{"compound": "monoclinic UHf2Se6 (uranium hafnium selenide)", "space_group": "C2/m", "method": "r2SCAN+rVV10", "magnetisation [T]": 0.094, "spin polarisation at Fermi level [%]": 100}
{"compound": "Cs3La2YTe6", "space_group": "C2/m", "method": "r2SCAN+rVV10", "electrons per atom (filled shells, Cs 5p)": 6.0, "band centre from the valence band top (filled shells, Cs 5p) [eV]": -8.38, "electrons per atom (filled shells, La 5d)": 1.8, "electrons per atom (filled shells, La 4f)": 0.2, "band centre from the valence band top (filled shells, La 4f) [eV]": -0.73, "electrons per atom (filled shells, Y 4d)": 1.8}
{"compound": "trigonal RbTlTcCl6 (rubidium thallium technetium chloride)", "space_group": "P-31c", "method": "r2SCAN+rVV10", "mean Bader charge (Rb) [e]": 0.89, "mean Bader charge (Tl) [e]": 0.79, "mean Bader charge (Tc) [e]": 1.73, "mean Bader charge (Cl) [e]": -0.57}
{"compound": "hexagonal Pt-In-Sn compound Pt2InSn2", "space_group": "P63/mmc", "method": "r²SCAN", "states at Fermi level with spin-orbit coupling [per eV per atom]": 0.34}
{"compound": "rhombohedral SrCaO2 (strontium calcium oxide)", "space_group": "R-3m", "method": "r²SCAN", "elastic constant (C11) [GPa]": 189, "elastic constant (C12) [GPa]": 59.1, "elastic constant (C13) [GPa]": 60.3, "elastic constant (C33) [GPa]": 195, "elastic constant (C44) [GPa]": 71.7, "elastic constant (C14) [GPa]": 3.2}
{"compound": "La3Ge4", "space_group": "Cmcm", "method": "r²SCAN", "nearest neighbours (Ge–Ge) [Å]": 2.60, "nearest neighbours (La–Ge) [Å]": 3.12}
{"compound": "monoclinic Mg-Sn compound Mg3Sn7", "space_group": "C2/m", "method": "r²SCAN", "volume [Å³/atom]": 25.1}
{"compound": "hexagonal Ti-Mo-Ir compound TiMoIr6", "space_group": "P-6m2", "method": "r²SCAN", "permittivity at 633 nm (ε1)": 21, "permittivity at 633 nm (ε2)": 42}
{"compound": "Rb2Sn(IO3)6", "space_group": "R-3", "method": "r²SCAN", "elastic constant (C11) [GPa]": 62.9, "elastic constant (C12) [GPa]": 19.2, "elastic constant (C13) [GPa]": 8.1, "elastic constant (C33) [GPa]": 52.2, "elastic constant (C44) [GPa]": 20.5, "elastic constant (C14) [GPa]": -1.5}
{"compound": "tetragonal Ba-Au-In compound Ba2Au2In", "space_group": "P4/mbm", "method": "r²SCAN", "interband ε2 (3 eV)": 5.8, "interband ε2 (5 eV)": 4.8}
{"compound": "Pt2CoGa", "space_group": "I4/mmm", "method": "r²SCAN", "nearest neighbours (Pt–Co) [Å]": 2.67, "nearest neighbours (Pt–Ga) [Å]": 2.67}
{"compound": "Ca3PuTe4", "space_group": "P4/mmm", "method": "r2SCAN+rVV10", "nearest neighbours (Ca–Te) [Å]": 3.16, "nearest neighbours (Pu–Te) [Å]": 3.17}
{"compound": "rhombohedral K4PuO6 (potassium plutonium oxide)", "space_group": "R-3c", "method": "r²SCAN", "volume [Å³/atom]": 18.2}
{"compound": "cubic Cs2RuBr6 (cesium ruthenium bromide)", "space_group": "Fm-3m", "method": "r2SCAN+rVV10", "energy of formation [eV/atom]": -1.22}
{"compound": "BaAs2O6", "space_group": "C2/c", "method": "GW (G0W0@r2SCAN)", "computed band gap [eV]": 6.04}
{"compound": "K2Zn2(SO4)3 langbeinite", "method": "r²SCAN", "bulk over shear modulus": 1.93, "longitudinal sound speed [km/s]": 5.54, "transverse sound speed [km/s]": 3.07, "mean sound speed [km/s]": 3.42, "Debye temperature [K]": 434, "minimum lattice thermal conductivity [W/(m K)]": 1.2}